Tl3AlCr2Se6 in C2/m, #12 / r2SCAN / volume per atom 23.7 Å³/atom
Fr3MnBr5 in I4/mcm, #140 / r2SCAN+U+rVV10 / volume per atom 40.2 Å³/atom
Ti4NbRh3 in P4/mmm, #123 / r2SCAN / volume per atom 15.3 Å³/atom
Y5Ir2Ga in I4/mcm, #140 / r2SCAN / volume per atom 24.6 Å³/atom